Simulation summary

Crystal & Functional & Minimum bond length from adsorbed-species ruthenium to surface silicon [angstrom] & d_min(Ru_ads-Ru_surf) [angstrom] & Minimum bond length from adsorbed-species hydrogen to surface ruthenium [angstrom] & Ruthenium–hydrogen bond length in the adsorbate [angstrom] \\
\hline
RuH2 adsorbed on Ru/Si-terminated CsCl-type RuSi(110) & rev-vdW-DF2 & 2.26 & 2.74 & 1.79 & 1.80 \\